Computed values

Within DFT (LDA), Pb₂AuI₇ (No. 2) is found to have a computed band gap of 0.96 eV.

Cd₂Si₂As₃N (No. 5) was studied in MS-B86bl, where its computed band gap equals 0.24 eV.

ScCoSi (No. 129) was studied in HISS, where its computed band gap equals 0.00 eV.

Experiment gives unstrained AlN (zincblende, F-43m) a band gap of 5.4 eV (indirect). zinc-blende aluminum nitride (uniaxial [001] strain of +4.5%) was studied in DD-RSH-CAM, where its computed band gap equals 5.24 eV.

Within DFT (r2SCAN), delta′-dititanium nitride ((100) in-plane biaxial strain of -3%) is found to have a computed band gap of 0.00 eV.

Cd₅S₂Se₂Te (No. 160) was studied in r2SCAN50, where its computed band gap equals 3.00 eV.

Within DFT-PBEsol, indium(I) selenide (No. 12) (at the lattice parameters of In₂Te) is found to have a computed band gap of 0.00 eV.

Within HISS, Ni₂CuIn₃ (No. 65) is found to have a computed band gap of 0.00 eV.

BaFe₂PAs (No. 107) was studied in DFT-PBEsol, where its computed band gap equals 0.00 eV.

InGa₄P₅ (No. 44) was studied in hybrid DFT (HSE06), where its computed band gap equals 2.19 eV.

Within TASK, AgAsF4 (P4/mmm) is found to have a computed band gap of 2.35 eV.

Within TASK, NaRhS₂ (No. 164) is found to have a computed band gap of 1.51 eV.

Within DFT (LDA), zinc metagermanate (No. 38) (uniaxial [010] strain of +1.6%) is found to have a computed band gap of 1.40 eV.

Within DFT-PBEsol, GeSiO₄ (No. 65) (at a pressure of 3 GPa) is found to have a computed band gap of 3.04 eV.

ScInSe₂ (No. 194) ((0001) in-plane biaxial strain of -1%) was studied in GW (G0W0 from HSE06), where its computed band gap equals 0.53 eV.

Experiment gives ZrAl (Cmcm) a band gap of 0 eV (metallic, no gap). ZrAl (No. 62) was studied in hybrid DFT (HSE06), where its computed band gap equals 0.00 eV.

Within HISS, ZnSc₂SnN₄ (No. 82) is found to have a computed band gap of 4.04 eV.

Within HISS, V2TiS5Te (P3m1) is found to have a computed band gap of 0.00 eV.

Ge₇Sn₉ (No. 156) was studied in DFT-PBEsol, where its computed band gap equals 0.00 eV.

Zr₆CN₅ (No. 164) (at the lattice parameters of Ti₆CN₅) was studied in hybrid DFT (HSE06), where its computed band gap equals 0.00 eV.

Within WC, CsNa2BiBr6 (R3) (+2.4% biaxial strain in the (0001) plane) is found to have a computed band gap of 3.40 eV.

Within HSEsol, InGaTe₂ (No. 156) is found to have a computed band gap of 0.82 eV.

SnGeSi₃ (No. 160) was studied in hybrid DFT (HSE06), where its computed band gap equals 0.35 eV.

Within r2SCAN+SOC, LaPt₂GaGe (No. 107) is found to have a computed band gap of 0.00 eV.